First-principles data

| Compound | Space group | System | measured | Method | Result |
|---|---|---|---|---|---|
| GaSiO3 | I41/a, No. 88 | - | - | r2SCAN meta-GGA | density 3.07 g/cm³; energy above competing phases 133 meV/atom; cohesive energy 5.59 eV/atom |
| Re3Fe | Pm-3m | - | - | r2SCAN meta-GGA | density 18.36 g/cm³; energy above competing phases 112 meV/atom; cohesive energy 6.71 eV/atom; states at Fermi level 0.65 per eV per atom |
| ZrMnSi2 | Immm, No. 71 | - | - | r2SCAN meta-GGA | density 5.67 g/cm³; energy above competing phases 8 meV/atom; cohesive energy 5.21 eV/atom; states at Fermi level 0.36 per eV per atom |
| BaFeO3 | P4/mbm, No. 127 | - | BaFeO3 (perovskite type): density 6.303 g/cm³ (X-ray cell volume) | r2SCAN meta-GGA | density 6.49 g/cm³; energy above competing phases 65 meV/atom; cohesive energy 5.24 eV/atom; states at Fermi level 0.13 per eV per atom |
| Ca4Ti4O11 | P1, No. 1 | - | - | r2SCAN meta-GGA | density 3.89 g/cm³; energy above competing phases 56 meV/atom; cohesive energy 6.37 eV/atom; states at Fermi level 0.22 per eV per atom |
| Sn2Te3 | R-3m, No. 166 | - | - | vdW-DF3-opt2 | density 6.55 g/cm³; energy above competing phases 33 meV/atom; states at Fermi level 0.50 per eV per atom |
| Lu2Co2Cl | P63/mmc | - | - | DFT (PBEsol) | density 8.81 g/cm³; energy above competing phases 40 meV/atom; states at Fermi level 0.86 per eV per atom |
| P | C2/m | - | P (P4 molecular solid): density 1.82 g/cm³ (298 K); P (white, I-43m): cohesive energy 316.5 kJ/mol (298 K, standard enthalpy of atomization) | r2SCAN+rVV10 | density 1.99 g/cm³; energy above competing phases 171 meV/atom; cohesive energy 3.38 eV/atom |
| silver tetrathioarsenate | Pmn21, No. 31 | - | - | r2SCAN+rVV10 | density 5.02 g/cm³; energy above competing phases 10 meV/atom; cohesive energy 3.24 eV/atom |
| PtVO4 | Cmmm, No. 65 | - | - | r2SCAN+U+rVV10 | density 8.34 g/cm³; energy above competing phases 6 meV/atom |
| Nd2MoTe4O14 | P-1, No. 2 | - | - | r2SCAN+rVV10 | density 5.65 g/cm³; energy above competing phases 13 meV/atom |
| Sn5Se6 | C2/m, No. 12 | - | - | r2SCAN+rVV10 | density 5.96 g/cm³; energy above competing phases 46 meV/atom; cohesive energy 3.47 eV/atom; states at Fermi level 0.33 per eV per atom |
| ZrFe4Al8 | I4/mmm, No. 139 | - | - | r2SCAN meta-GGA | density 4.81 g/cm³; energy above competing phases -30 meV/atom; cohesive energy 4.46 eV/atom; states at Fermi level 0.42 per eV per atom |
| Ba2Sr(PO4)2 | R-3m | - | - | r2SCAN meta-GGA | density 4.97 g/cm³; energy above competing phases 9 meV/atom; cohesive energy 5.87 eV/atom |
| ZrCuSiAs-type LaMnAsO | P4/nmm | - | - | r2SCAN meta-GGA | density 6.15 g/cm³; energy above competing phases -174 meV/atom; cohesive energy 5.42 eV/atom |
| rhombohedral dibismuth tritelluride | - | NM calculation | Bi2Te3 (hexagonal, R-3m): density 7.74 g/cm³ (298 K) | rev-vdW-DF2 | density 7.62 g/cm³ |